DFT (PBEsol) gives NaLiSb2Se4 (#8) an average first-shell bond length around the Sb site of 2.716 Å.